Computed values

Q: What does PBEsol give for a zinc-blende ZnS(110) slab (thickness t = 7.6 Å)?
A: The E_surf is 0.53 J/m2.

Task: estimate the EAM (force field) result for the (110) surface plane of Co-Ni-Cu compound CoNiCu (Imm2, orthorhombic) (thickness t = 10.1 Å).
Answer: E_surf 1.73 J/m2

Q: What does PBE give for the (100) surface plane of yttrium tantalum oxide (YTaO4) (P21, monoclinic) (thickness t = 5.1 Å) (remark: doubtful: it includes the strain energy of another functional's geometry)?
A: The E_surf is 1.00 J/m2.

Task: estimate the PBEsol result for the (001) surface of NaSi2 (P4132) (8.0 Å film).
Answer: E_surf 0.57 J/m2

Task: estimate the rev-vdW-DF2 result for the (110) surface of KH (Fm-3m) (7.9 Å film) (remark: doubtful: it includes the strain energy of another functional's geometry).
Answer: E_surf 0.38 J/m2

Task: estimate the PET-OMAD-S (machine-learned potential) result for a wurtzite-derived MgGeN2(010) slab (thickness t = 6.6 Å).
Answer: E_surf 1.75 J/m2

Q: What does PBEsol give for the (11-20) surface plane of indium gallium aluminum nitride (In2GaAlN4) (R3m, rhombohedral) (thickness t = 5.0 Å)?
A: The E_surf is 1.61 J/m2.

Task: estimate the PBEsol result for the (11-20) surface plane of sodium tin phosphide (NaSnP) (P63mc, hexagonal) (thickness t = 9.8 Å) (remark: doubtful: it includes the strain energy of another functional's geometry).
Answer: E_surf 0.69 J/m2